{"compound": "Ca2InN(001)", "space_group": "Cmcm, #63", "system": "12.5 Å film", "method": "r2SCAN", "remark": "doubtful", "total DOS at the Fermi energy [states/eV per atom]": 0.375}
{"compound": "tetragonal BaNi2As2(101)", "system": "11.6 Å film", "method": "PBEsol", "remark": "doubtful", "total DOS at the Fermi energy [states/eV per atom]": 0.686}
{"compound": "W2Re", "system": "(001) thin film, about 13 Å thick ({110} on the underlying cubic axes), with Nb for the outermost W", "method": "WC", "total DOS at the Fermi energy [states/eV per atom]": 0.839}
{"compound": "W", "space_group": "Im-3m", "system": "(111) surface, 4.6 Å film", "method": "AM05", "remark": "doubtful", "total DOS at the Fermi energy [states/eV per atom]": 0.627}
{"compound": "Ta2NbGe6(001)", "space_group": "C222, #21", "system": "20.2 Å film", "method": "PBEsol", "total DOS at the Fermi energy [states/eV per atom]": 0.601}
{"compound": "BaSnGe2(001)", "space_group": "Cmcm, #63", "system": "7.8 Å film", "method": "revPBE+D3(BJ)", "remark": "doubtful", "total DOS at the Fermi energy [states/eV per atom]": 0.127}
{"compound": "TaSnSe4", "space_group": "P2/m, #10", "method": "PBE+D3(BJ)", "total DOS at the Fermi energy [states/eV per atom]": 0.490}
{"compound": "TiSi2", "space_group": "Immm, #71", "method": "r2SCAN", "total DOS at the Fermi energy [states/eV per atom]": 0.411, "average electron speed at the Fermi level [10⁵ m/s]": 6.786}
{"compound": "TlGaTeS", "space_group": "R3m, #160", "system": "2D slab, 2 layers", "method": "LDA", "total DOS at the Fermi energy [states/eV per atom]": 0.252}
{"compound": "RhCo(010)", "space_group": "Amm2, #38", "system": "3.7 Å film", "method": "PBEsol", "remark": "doubtful", "total DOS at the Fermi energy [states/eV per atom]": 1.766}
{"compound": "Co3Se4", "space_group": "C2/m", "system": "(001) surface, 15.8 Å film", "method": "PBEsol", "total DOS at the Fermi energy [states/eV per atom]": 0.781, "spin polarization around the Fermi energy [%]": -1.99, "highest spin moment of any atom [μ_B]": 0.378}
{"compound": "CdIn(010)", "space_group": "Cmmm, #65", "system": "11.8 Å film", "method": "PBE", "remark": "doubtful", "total DOS at the Fermi energy [states/eV per atom]": 0.491}
{"compound": "face-centered cubic Ni(311)", "system": "9.4 Å film", "method": "r2SCAN", "total DOS at the Fermi energy [states/eV per atom]": 1.055, "spin polarization around the Fermi energy [%]": -73.44, "highest spin moment of any atom [μ_B]": 0.916}
{"compound": "cubic NbC", "method": "PBEsol", "total DOS at the Fermi energy [states/eV per atom]": 0.373, "average electron speed at the Fermi level [10⁵ m/s]": 8.042}
{"compound": "TaMoCN(11-20)", "space_group": "P3m1, #156", "system": "7.3 Å film", "method": "revPBE", "remark": "doubtful", "total DOS at the Fermi energy [states/eV per atom]": 0.326}
{"compound": "Ni2GeSi", "space_group": "Pmc21", "system": "(010) surface, 16.9 Å film", "method": "PBEsol", "total DOS at the Fermi energy [states/eV per atom]": 0.461}
{"compound": "LiFe6Ge4(10-11)", "space_group": "R-3m, #166", "system": "8.4 Å film", "method": "PBEsol", "remark": "not the ground state", "total DOS at the Fermi energy [states/eV per atom]": 0.869, "spin polarization around the Fermi energy [%]": -49.61, "highest spin moment of any atom [μ_B]": 1.880}
{"compound": "PdAg2", "system": "(001) thin film, about 9 Å thick ({110} on the underlying cubic axes)", "method": "RPBE", "total DOS at the Fermi energy [states/eV per atom]": 0.260}
{"compound": "AgSe", "space_group": "C2/c", "method": "PBE", "total DOS at the Fermi energy [states/eV per atom]": 0.421, "average electron speed at the Fermi level [10⁵ m/s]": 6.277}
{"compound": "HfSeTe", "space_group": "P3m1, #156", "system": "2D slab, 3 layers", "method": "SCAN", "total DOS at the Fermi energy [states/eV per atom]": 0.155}
{"compound": "PtNiSi2", "space_group": "Pmc21", "method": "LDA", "total DOS at the Fermi energy [states/eV per atom]": 0.242}
{"compound": "RuCo2(0001)", "space_group": "P-3m1, #164", "system": "18.3 Å film", "method": "PBEsol", "remark": "not the ground state", "total DOS at the Fermi energy [states/eV per atom]": 1.384, "spin polarization around the Fermi energy [%]": -24.00, "highest spin moment of any atom [μ_B]": 1.476}
{"compound": "PtRu2GaAl2(100)", "space_group": "Cmmm, #65", "system": "6.4 Å film", "method": "LDA", "total DOS at the Fermi energy [states/eV per atom]": 0.681}
{"compound": "Ta2PdSe6", "space_group": "C2/m, #12", "method": "PBE", "total DOS at the Fermi energy [states/eV per atom]": 0.188}
{"compound": "RuAg2(111)", "space_group": "Fm-3m, #225", "system": "7.2 Å film", "method": "LDA", "total DOS at the Fermi energy [states/eV per atom]": 0.813, "spin polarization around the Fermi energy [%]": -58.07, "highest spin moment of any atom [μ_B]": 1.581}
{"compound": "ScNbC2(11-20)", "space_group": "R-3m, #166", "system": "9.6 Å film", "method": "r2SCAN", "total DOS at the Fermi energy [states/eV per atom]": 0.135}
{"compound": "rock-salt TiN(110)", "system": "4.5 Å film", "method": "PBEsol", "total DOS at the Fermi energy [states/eV per atom]": 0.559}
{"compound": "MnCo2(0001)", "space_group": "P-3m1, #164", "system": "17.9 Å film", "method": "PBEsol", "remark": "doubtful", "total DOS at the Fermi energy [states/eV per atom]": 1.664}
{"compound": "CoB", "space_group": "Pnma, #62", "method": "PBEsol", "total DOS at the Fermi energy [states/eV per atom]": 0.101}
{"compound": "CsCl-type CoFe(110)", "system": "8.0 Å film", "method": "PBE", "total DOS at the Fermi energy [states/eV per atom]": 0.674, "spin polarization around the Fermi energy [%]": -55.12, "highest spin moment of any atom [μ_B]": 2.913}
{"compound": "Si2CGe", "space_group": "R3m", "system": "(11-20) surface, 10.1 Å film", "method": "PBEsol", "remark": "doubtful: the cells may differ in a second way, such as a distortion that only some of them made, so their differences needn't come from the stated change", "total DOS at the Fermi energy [states/eV per atom]": 0.300}
{"compound": "Ni2AlAs(100)", "space_group": "Pmn2_1, #31", "system": "10.6 Å film", "method": "r2SCAN", "total DOS at the Fermi energy [states/eV per atom]": 0.454}